DFT results

compound & system & method & remark & E⁰ vs. standard hydrogen electrode [V] \\
\hline
the aqueous half-reaction [Ir(OH)6]²⁻ + e⁻ ⇌ [Ir(OH)6]³⁻ & - & PBE0-D3(BJ)/SMD//B3LYP-D4 with 12 explicit outer waters & the method's mean absolute error on like measurements is 0.19 V & -0.33 \\
aqueous half-reaction [MoO(OH)3(H2O)] + H2O + e⁻ ⇌ [Mo(OH)5(H2O)]⁻ & - & PBE0-D3(BJ)/SMD//B3LYP-D4 with no outer waters and a literature proton hydration energy & the same calculation in ωB97M-V/SMD missed its lab check; the method's mean absolute error on like measurements is 0.38 V & -1.19 \\
reduction half-reaction [Co(OH)$_2$(H$_2$O)$_4$]⁺ + H⁺ + e⁻ ⇌ [Co(OH)(H$_2$O)$_5$]⁺ in aqueous solution & - & ωB97M-V/C-PCM//B3LYP-D4 with no outer waters & the same calculation in ωB97M-V/SMD missed its lab check & 1.96 \\
the aqueous half-reaction [MoO2Cl2(H2O)2] + e⁻ ⇌ [MoOCl2(OH)2(H2O)]⁻ & - & PBE0-D3(BJ)/SMD//B3LYP-D4 with 12 explicit outer waters & the method's mean absolute error on like measurements is 0.19 V & 0.37 \\
aqueous half-reaction [WO(OH)(H2O)4]²⁺ + H⁺ + e⁻ ⇌ [W(OH)2(H2O)4]²⁺ & - & r2SCAN-D4/SMD//B3LYP-D4 with 12 explicit outer waters & the method's mean absolute error on like measurements is 0.30 V & -0.84 \\
aqueous half-reaction [Cr(OH)(H2O)5]²⁺ + e⁻ ⇌ [Cr(OH)(H2O)4]⁺ + H2O & - & ωB97M-V/SMD//B3LYP-D4 with no outer waters and a literature proton hydration energy & this method missed its lab check; the method's mean absolute error on like measurements is 0.49 V & -0.09 \\
the aqueous half-reaction [SnF2(OH)3(H2O)]⁻ + 2 H⁺ + 2 e⁻ ⇌ [SnF2(OH)]⁻ + 3 H2O & - & ωB97M-V/SMD//B3LYP-D4 with no outer waters & this method missed its lab check; the method's mean absolute error on like measurements is 0.49 V & 0.31 \\
the aqueous half-reaction [Cr(H2O)6]³⁺ + e⁻ ⇌ [Cr(H2O)6]²⁺ & - & ωB97M-V/SMD//B3LYP-D4 with no outer waters and a literature proton hydration energy & this method missed its lab check; the method's mean absolute error on like measurements is 0.49 V & 0.56 \\
aqueous half-reaction [Mn(HO2)2(H2O2)(OH)(H2O)2] + e⁻ ⇌ [Mn(HO2)3(H2O)3]⁻ & ligand, in any protonation state: peroxide & r2SCAN-D4/SMD//B3LYP-D4 with no outer waters and a literature proton hydration energy & the same calculation in ωB97M-V/SMD missed its lab check; the method's mean absolute error on like measurements is 0.26 V & -0.78 \\
aqueous half-reaction [Co(C3H4N2)(H2O)5]³⁺ + e⁻ ⇌ [Co(C3H4N2)(H2O)5]²⁺ & ligand, in any protonation state: pyrazole & ωB97M-V/C-PCM//B3LYP-D4 with no outer waters and a literature proton hydration energy & the same calculation in ωB97M-V/SMD missed its lab check & 3.22 \\
aqueous [Pd(OH)$_3$(H$_2$O)$_3$]⁺/[Pd(OH)$_3$(H$_2$O)]⁻ redox couple (2 e⁻, 2 H$_2$O released on reduction) & - & DLPNO-CCSD(T)/CBS//B3LYP-D4 plus ωB97M-V/SMD solvation with no outer waters and a literature proton hydration energy & the same calculation in ωB97M-V/SMD missed its lab check; the method's mean absolute error on like measurements is 0.29 V & 1.14 \\
aqueous half-reaction [Mn(OH)2(H2O)4]⁺ + e⁻ ⇌ [Mn(OH)2(H2O)3] + H2O & - & ωB97M-V/C-PCM//B3LYP-D4 with no outer waters and a literature proton hydration energy & the same calculation in ωB97M-V/SMD missed its lab check & 0.51 \\
aqueous half-reaction [Cu(C2F3O2)(H2O)5]⁺ + e⁻ ⇌ [Cu(C2F3O2)(H2O)3] + 2 H2O & ligand, in any protonation state: trifluoroacetate & PBE0-D3(BJ)/SMD//B3LYP-D4 with no outer waters and a literature proton hydration energy & the same calculation in ωB97M-V/SMD missed its lab check; the method's mean absolute error on like measurements is 0.38 V & 0.33 \\
aqueous half-reaction [VF4(H2O)2]⁻ + e⁻ ⇌ [VF4(H2O)2]²⁻ & - & ωB97M-V/SMD//B3LYP-D4 with no outer waters and a literature proton hydration energy & this method missed its lab check; the method's mean absolute error on like measurements is 0.49 V & -1.80 \\
aqueous half-reaction [Cu(NH3)2(H2O)4]²⁺ + e⁻ ⇌ [Cu(NH3)2]⁺ + 4 H2O & - & PBE0-D3(BJ)/SMD//B3LYP-D4 with no outer waters and a literature proton hydration energy & the same calculation in ωB97M-V/SMD missed its lab check; the method's mean absolute error on like measurements is 0.38 V & 0.71 \\
aqueous half-reaction [VOF3(H2O)2] + e⁻ ⇌ [VOF3(H2O)]⁻ + H2O & - & r2SCAN-D4/SMD//B3LYP-D4 with no outer waters and a literature proton hydration energy & the same calculation in ωB97M-V/SMD missed its lab check; the method's mean absolute error on like measurements is 0.26 V & 0.40 \\
coupled transfer of 2 e⁻ and 2 H⁺ to the [Sb(OH)$_6$]⁻ anion in water to form [Sb(OH)$_4$]⁻ plus 2 H$_2$O & - & ωB97M-V/SMD//B3LYP-D4 with 12 explicit outer waters & the method's mean absolute error on like measurements is 0.19 V & 0.29 \\
the aqueous half-reaction [Pt(OH)4(H2O)2] + 2 H⁺ + 2 e⁻ ⇌ [Pt(OH)2(H2O)2] + 2 H2O & - & ωB97M-V/SMD//B3LYP-D4 with 12 explicit outer waters & the method's mean absolute error on like measurements is 0.19 V & 0.93 \\
the aqueous half-reaction [SnCl2(OH)3(H2O)]⁻ + 2 H⁺ + 2 e⁻ ⇌ [SnCl2(OH)]⁻ + 3 H2O & - & LC-ωPBE-D3(BJ)/SMD//B3LYP-D4 with no outer waters & the same calculation in ωB97M-V/SMD missed its lab check; the method's mean absolute error on like measurements is 0.44 V & 0.31 \\
aqueous half-reaction [WO2Cl2(H2O)2] + H⁺ + e⁻ ⇌ [WOCl2(OH)(H2O)2] & - & r2SCAN-D4/SMD//B3LYP-D4 with 12 explicit outer waters & the method's mean absolute error on like measurements is 0.30 V & 0.01 \\
aqueous half-reaction [SbOCl2(OH)3]²⁻ + 2 H⁺ + 2 e⁻ ⇌ [SbCl2(OH)3]²⁻ + H2O & - & DLPNO-CCSD(T)/CBS//B3LYP-D4 plus ωB97M-V/SMD solvation with no outer waters & the same calculation in ωB97M-V/SMD missed its lab check; the method's mean absolute error on like measurements is 0.29 V & 0.90 \\
aqueous half-reaction [MoO3F(OH)(H2O)]²⁻ + e⁻ ⇌ [MoO2F(OH)3]³⁻ & - & ωB97M-V/SMD//B3LYP-D4 with 12 explicit outer waters & the method's mean absolute error on like measurements is 0.19 V & -0.77 \\
the aqueous half-reaction [MoO2Cl2(H2O)2] + H⁺ + e⁻ ⇌ [MoOCl2(OH)(H2O)2] & - & LC-ωPBE-D3(BJ)/SMD//B3LYP-D4 with no outer waters & the same calculation in ωB97M-V/SMD missed its lab check; the method's mean absolute error on like measurements is 0.44 V & 0.61 \\
aqueous half-reaction [VO2Cl2(OH)]²⁻ + H⁺ + e⁻ ⇌ [VOCl2(OH)2]²⁻ & - & ωB97M-V/SMD//B3LYP-D4 with 12 explicit outer waters & the method's mean absolute error on like measurements is 0.19 V & 1.11 \\
the aqueous half-reaction [Ru(NH2OH)(H2O)5]³⁺ + e⁻ ⇌ [Ru(NH2OH)(H2O)5]²⁺ & ligand, in any protonation state: hydroxylamine & ωB97M-V/C-PCM//B3LYP-D4 with no outer waters and a literature proton hydration energy & the same calculation in ωB97M-V/SMD missed its lab check & 1.68 \\
aqueous half-reaction [MoOF5(OH)]²⁻ + H⁺ + e⁻ ⇌ [MoOF5]²⁻ + H2O & - & r2SCAN-D4/SMD//B3LYP-D4 with no outer waters & the same calculation in ωB97M-V/SMD missed its lab check; the method's mean absolute error on like measurements is 0.26 V & 0.87 \\
aqueous half-reaction [Ni(OH)(H2O)5]²⁺ + e⁻ ⇌ [Ni(OH)(H2O)5]⁺ & - & r2SCAN-D4/SMD//B3LYP-D4 with 12 explicit outer waters & the method's mean absolute error on like measurements is 0.30 V; a ligand is largely a radical, so the oxidation state is only formal & 1.93 \\
coupled transfer of 2 e⁻ and 2 H⁺ to the [SbCl$_2$(OH)$_4$]⁻ anion in water to form [SbCl$_2$(OH)$_2$]⁻ plus 2 H$_2$O & - & ωB97M-V/SMD//B3LYP-D4 with 12 explicit outer waters plus a DLPNO-CCSD(T) correction found without them & the method's mean absolute error on like measurements is 0.09 V & 0.63 \\
the aqueous half-reaction [Au(OH)4]⁻ + 2 H⁺ + 2 e⁻ ⇌ [Au(OH)2]⁻ + 2 H2O & - & PBE0-D3(BJ)/SMD//B3LYP-D4 with no outer waters & the same calculation in ωB97M-V/SMD missed its lab check; the method's mean absolute error on like measurements is 0.38 V & 1.18 \\
the aqueous half-reaction [Cu(C2H3N3)(H2O)5]²⁺ + e⁻ ⇌ [Cu(C2H3N3)(H2O)2]⁺ + 3 H2O & ligand, in any protonation state: 1,2,3-triazole & PBE0-D3(BJ)/SMD//B3LYP-D4 with no outer waters and a literature proton hydration energy & the same calculation in ωB97M-V/SMD missed its lab check; the method's mean absolute error on like measurements is 0.38 V & 0.66 \\
aqueous half-reaction [Cu(C2H3O2)(H2O)5]⁺ + e⁻ ⇌ [Cu(C2H3O2)(H2O)] + 4 H2O & ligand, in any protonation state: acetate & PBE0-D3(BJ)/SMD//B3LYP-D4 with no outer waters and a literature proton hydration energy & the same calculation in ωB97M-V/SMD missed its lab check; the method's mean absolute error on like measurements is 0.38 V & 0.39 \\
the aqueous half-reaction [SnF3(OH)(H2O)2] + 2 e⁻ ⇌ [SnF3(OH)]²⁻ + 2 H2O & - & DLPNO-CCSD(T)/CBS//B3LYP-D4 plus ωB97M-V/SMD solvation with no outer waters and a literature proton hydration energy & the same calculation in ωB97M-V/SMD missed its lab check; the method's mean absolute error on like measurements is 0.29 V & -0.42 \\